Calculated properties

Cu [Fm-3m], randomly placed Mo atoms on Cu sites, 2.9 per 100 lattice sites, begun with parallel moments, atoms at rest, averaged over directions
functional: r2SCAN + Kubo-Greenwood on PBEsol geometries
remark: over 15% unsure, as the sampled cells differ; this functional tends to overestimate metals' moments; relaxed without spin
residual resistivity of one spin channel alone (spin parallel to the starting moments): 80 μΩ cm
residual resistivity of one spin channel alone (spin antiparallel to the starting moments): 81 μΩ cm

dissociation of adsorbed RhH(CO)$_{4}$ into adsorbed Rh(CO)$_{4}$ and H on O-precovered Rh(111) (7.9 O atoms per nm²), 1.01 nm² of surface per periodic cell
functional: harmonic transition-state theory on r2SCAN+rVV10//rev-vdW-DF2
remark: the same calculation in rev-vdW-DF2 missed its lab check on clean surfaces' barriers; a ligand is bound by another atom than usual; the layer rearranges into a higher form than its reference, and a lower one may exist; an adsorbed state may be short-lived; it may split as it lands; the search may have missed a lower arrangement of the layer; the saddle is mainly another motion than the bond's breaking; the slab's lower magnetic state isn't used; may be too fast, as any rise to the separated fragments isn't counted
log10 of the forward rate constant in s⁻¹ (200 °C): 12.3
log10 of the forward rate constant in s⁻¹ (300 °C): 12.6
log10 of the forward rate constant in s⁻¹ (400 °C): 12.8

monoclinic (P21/c) HfO2 with La on 12.5% of the cation sites and compensating vacancies on 3.12% of the O sites, with the dopants filling adjacent cation planes in turn, normal to the polar phase's b axis, stress-free, Hf28La4O62 cell
functional: r2SCAN+rVV10
density: 9.568 g/cm³
effective polar phonon frequency: 311 cm-1

anatase-type TiO$_{2}$ with Ti-site co-doping by 1 Bi and 1 Ta per 16 formula units, most stable of the configurations tested, unstressed, P1 space group, axes in the ideal anatase setting with a ≤ b
functional: LDA
remark: not checked against measurements
lattice constant a: 3.750 Å
lattice constant b: 3.772 Å
lattice constant c: 9.841 Å
volume per formula unit: 34.81 Å³
largest deviation of a cell angle from 90°: 0.2 degrees